r²SCAN run on low-density a-InGaZnO4 (ρ = 5.53 g/cm³), O vacancy (charge +1; the missing O was bonded to 2 Ga and 2 Zn; nearest metals Zn at 1.8 Å, Ga at 2.1 Å, Ga at 2.4 Å, Zn at 2.6 Å and Ga at 3.1 Å) (remark: not checked against measurements; a learned potential made the glass; this form is never the stable one in HSE06) finished: standard deviation of the full EPR spectrum due to In, Ga and H hyperfine splittings = 54.9 mT, square root of the second central moment of the full EPR spectrum due to In, Ga and H hyperfine interactions without the nucleus contributing most = 2.6 mT, spin participation number divided by the number of atoms in the cell (N ≈ 170) = 0.042